Q: What does HSE06 ΔSCF on r2SCAN geometries give for an interstitial Ir atom in α-Al₂O₃ (R3̄c) (charge +1, atom: Ir with 6 O at 2.01 to 2.54 Å and 2 Al at 2.20 to 2.36 Å, part of the defect) (remark: such values missed their lab check, which had only other elements; the frozen core may make Ir's shifts too large)?
A: The core-level Ir 4f binding-energy shift (relative to Ir on Al's site at charge 0) is -1.61 eV.